B4 ZnO, defect pair of an O vacancy and Zn-site Ga, overall spin moment 0 μB when the defect charge is +3, 1 μB when it is +2, metastable arrangement when it is +2 by HISS (remark: one charge is never the lowest (negative U); the pair isn't bound at some charges; such values missed their lab check) => Franck–Condon shift dFC in charge state +3, from the geometry of charge state +2 1.34 eV, HR factor, q = +3, starting at the q = +2 geometry 73, effective phonon energy at charge +3, +3/+2 configuration coordinate 16 meV, effective phonon energy at charge +2, +3/+2 configuration coordinate 17 meV, PL FWHM (0 K, hole capture, initial charge +2) 0.45 eV
cubic Y₂O₃, O-site F, spin state with total moment 0 μB for defect charge +1 and 1 μB for defect charge 0 by HSE06 hybrid DFT (remark: such values missed their lab check) => Franck–Condon shift dFC in charge state +1, from the geometry of charge state 0 1.38 eV, HR factor, q = +1, starting at the q = 0 geometry 37, effective phonon energy at charge +1, +1/0 configuration coordinate 33 meV, effective phonon energy at charge 0, +1/0 configuration coordinate 33 meV
corundum (Al₂O₃), Mo at an interstitial site, spin state with total moment 2 μB for defect charge +2 and 1 μB for defect charge +1 by r2SCAN meta-GGA (remark: such values missed their lab check) => Franck–Condon shift dFC in charge state +2, from the geometry of charge state +1 1.10 eV, HR factor, q = +2, starting at the q = +1 geometry 13, effective phonon energy at charge +2, +2/+1 configuration coordinate 79 meV, Franck–Condon shift dFC in charge state +1, from the geometry of charge state +2 1.09 eV, HR factor, q = +1, starting at the q = +2 geometry 13, effective phonon energy at charge +1, +2/+1 configuration coordinate 78 meV
monoclinic ZrO₂ (space group P2₁/c), Zr interstitial, spin state with total moment 0 μB for defect charge +2 and 1 μB for defect charge +1 by HISS (remark: a lower electronic state was found; such values missed their lab check) => Franck–Condon shift dFC in charge state +2, from the geometry of charge state +1 0.78 eV, HR factor, q = +2, starting at the q = +1 geometry 17, effective phonon energy at charge +2, +2/+1 configuration coordinate 36 meV, Franck–Condon shift dFC in charge state +1, from the geometry of charge state +2 0.77 eV, HR factor, q = +1, starting at the q = +2 geometry 17, effective phonon energy at charge +1, +2/+1 configuration coordinate 36 meV
diamond cubic Si, defect pair of Pt at a substitutional site and Ge at a substitutional site, spin state with total moment 0 μB for defect charge +2 and 1 μB for defect charge +1 by r2SCAN meta-GGA (remark: the pair isn't bound at some charges; one charge would lose its carrier to a band; such values missed their lab check) => Franck–Condon shift dFC in charge state +2, from the geometry of charge state +1 0.10 eV, HR factor, q = +2, starting at the q = +1 geometry 6.7, effective phonon energy at charge +2, +2/+1 configuration coordinate 15 meV, Franck–Condon shift dFC in charge state +1, from the geometry of charge state +2 0.03 eV, HR factor, q = +1, starting at the q = +2 geometry 2.3, effective phonon energy at charge +1, +2/+1 configuration coordinate 15 meV
w-AlN, defect pair of H at an interstitial site and Al-site Be, spin state with total moment 1 μB for defect charge -1 and 0 μB for defect charge -2 by HSE06 hybrid DFT (remark: one charge is never the lowest (negative U); the pair isn't bound at some charges; such values missed their lab check) => Franck–Condon shift dFC in charge state -1, from the geometry of charge state -2 1.24 eV, HR factor, q = -1, starting at the q = -2 geometry 18, effective phonon energy at charge -1, -1/-2 configuration coordinate 65 meV, Franck–Condon shift dFC in charge state -2, from the geometry of charge state -1 1.60 eV, HR factor, q = -2, starting at the q = -1 geometry 20, effective phonon energy at charge -2, -1/-2 configuration coordinate 77 meV
α-quartz GeO₂ (space group P3₁21), O-site F, spin state with total moment 0 μB for defect charge +1 and 1 μB for defect charge 0 by HISS (remark: one charge is never the lowest (negative U); such values missed their lab check) => Franck–Condon shift dFC in charge state +1, from the geometry of charge state 0 2.73 eV
rutile TiO₂, Ti-site Fe, spin state with total moment 3 μB for defect charge +1 and 4 μB for defect charge 0 by HISS (remark: one charge is never the lowest (negative U); the spin is unsure; depends on the cell's size; from an extrapolated curve; such values missed their lab check) => Franck–Condon shift dFC in charge state +1, from the geometry of charge state 0 1.10 eV, HR factor, q = +1, starting at the q = 0 geometry 26
m-HfO₂, defect pair of H at an interstitial site and Hf-site Ta, overall spin moment 1 μB when the defect charge is +1, 0 μB when it is 0, metastable arrangement when it is +1 by HISS (remark: one charge is never the lowest (negative U); a lower electronic state was found; such values missed their lab check) => Franck–Condon shift dFC in charge state +1, from the geometry of charge state 0 2.56 eV, Franck–Condon shift dFC in charge state 0, from the geometry of charge state +1 3.40 eV
zinc-blende GaAs (space group F-43m), O on As's site, net spin 1 μB at charge 0 and 0 μB at charge -1 by DD-r²SCAN (remark: one charge is never the lowest (negative U); such values missed their lab check) => Franck–Condon shift dFC in charge state -1, from the geometry of charge state 0 0.52 eV
cubic BAs (space group F-43m), interstitial H, net spin 1 μB at charge 0 and 0 μB at charge -1, in a metastable form at charge 0 by HSE06 hybrid DFT (remark: such values missed their lab check) => Franck–Condon shift dFC in charge state 0, from the geometry of charge state -1 0.22 eV, HR factor, q = 0, starting at the q = -1 geometry 7.8, effective phonon energy at charge 0, 0/-1 configuration coordinate 29 meV, Franck–Condon shift dFC in charge state -1, from the geometry of charge state 0 0.47 eV, HR factor, q = -1, starting at the q = 0 geometry 13, effective phonon energy at charge -1, 0/-1 configuration coordinate 36 meV
rhombohedral perovskite LaAlO₃, Al-site Ti, spin state with total moment 0 μB for defect charge +1 and 1 μB for defect charge 0 by r2SCAN meta-GGA (remark: such values missed their lab check) => Franck–Condon shift dFC in charge state +1, from the geometry of charge state 0 0.92 eV, HR factor, q = +1, starting at the q = 0 geometry 19, effective phonon energy at charge +1, +1/0 configuration coordinate 40 meV, Franck–Condon shift dFC in charge state 0, from the geometry of charge state +1 0.86 eV, HR factor, q = 0, starting at the q = +1 geometry 18, effective phonon energy at charge 0, +1/0 configuration coordinate 39 meV